Computed values

[HSE06] ScTiPd2 (P4/mmm), (110) surface, 4.5 Å film: calculated VBM–CBM gap = 0.00 eV
[HSE06] Rb2KRhF6 (Fm-3m), (110) surface plane, t_film = 6.3 Å: calculated VBM–CBM gap = 4.41 eV
[HSE12] Na4AgI5 (R-3m), (11-20) surface plane, t_film = 4.5 Å: calculated VBM–CBM gap = 4.20 eV
[HSE12] SrBi2S6 (P-31m): calculated VBM–CBM gap = 1.00 eV
[HSE06] BeGeN2, (110) film, about 7 Å thick (on the ordered crystal's own axes), with Cd for the outermost Be: calculated VBM–CBM gap = 1.55 eV
[r2SCANh] InGa4AlN6 (P3): calculated VBM–CBM gap = 2.90 eV
[HSE06+D3] MgSn2O3 (Pmmn): calculated VBM–CBM gap = 1.55 eV
[r2SCAN] Ti6CN2 (P42/mnm), (001) surface plane, t_film = 4.6 Å: calculated VBM–CBM gap = 0.00 eV
[HSE12s] PtCu2Al (F-43m), (110) surface, 8.4 Å film: calculated VBM–CBM gap = 0.00 eV
[r2SCAN] molybdenum ditelluride (P63mc), freestanding sheet, 1L nanosheet: calculated VBM–CBM gap = 1.16 eV; vs expt.: MoTe2 (phase not stated): optical gap = 1.1 eV (monolayer, A-exciton energy)
[HSE06] YAsSe (Pnma), (010) surface plane, t_film = 7.7 Å: calculated VBM–CBM gap = 0.68 eV
[HSE06] ZrVAg (P4/nmm): calculated VBM–CBM gap = 0.00 eV
[HSEsol] GeSbSe (C2/m), freestanding sheet, 2-layer: calculated VBM–CBM gap = 0.81 eV
[HSE06] MgY3Ir2 (P4/mmm): calculated VBM–CBM gap = 0.00 eV
[SOGGA11-X] Rb2InBiBr5Cl (P1): calculated VBM–CBM gap = 3.88 eV
[TASK] ordered Sn0.5Ge0.5C (P-4m2): calculated VBM–CBM gap = 1.91 eV
[HSE06] Rh2CoAl (P3m1): calculated VBM–CBM gap = 0.00 eV
[HISS] HfLi3AuHg (P3m1): calculated VBM–CBM gap = 0.00 eV
[LDA] Mg3Zn2 (Immm), (100) surface, 6.6 Å film: calculated VBM–CBM gap = 0.00 eV
[HSE06] BaMgAu (P4/nmm), (101) surface plane, t_film = 7.9 Å: calculated VBM–CBM gap = 0.00 eV
[r2SCAN+SOC] VPd3Cu2 (P4/mmm): calculated VBM–CBM gap = 0.00 eV
[HSE06] In2GaAs3 (Cmc21), (100) surface plane, t_film = 12.3 Å: calculated VBM–CBM gap = 1.42 eV
[N12-SX] MgZnSSe (P63mc), (10-10) surface, 10.4 Å film: calculated VBM–CBM gap = 2.96 eV
[HSE06] CsScS2 (P63/mmc): calculated VBM–CBM gap = 2.69 eV